First-principles data

[LDA] ordered Hf0.5Zr0.5Br4 [P2] (remark: doubtful: it includes the strain energy of another functional's geometry): energy of mixing from ZrBr4 and HfBr4 in the P2/c structure = -0.097 meV/atom